First-principles data

When bilayer MgAl2Se4 is calculated with r²SCAN+rVV10, the normal interface stiffness (Knn) is 38.8 GPa/nm, the in-plane interlayer spring constant per unit area (k∥) is 10.0 GPa/nm and the interlayer gap d_gap (nucleus to nucleus) is 3.35 angstrom. We ran r²SCAN+rVV10 on a Ta₂C(011̄1)/Ru(0001) stack, lattice match 2 and found that its interfacial work of separation is 4.58 J/m2, its shortest interfacial contact distance is 2.28 angstrom and its junction contact potential is -0.621 eV. We ran r²SCAN+rVV10 on an AuI(001)/BaSe₃(100) stack and found that its interfacial work of separation is 0.230 J/m2, its shortest interfacial contact distance is 3.46 angstrom and its interface dipole potential step ΔV is -0.347 eV. When a tetragonal YSi₂(101)/Tl₂BeF₄(001) stack is calculated with r²SCAN+rVV10 (remark: this method failed a lab check: work of separation), the interfacial work of separation is 1.17 J/m2.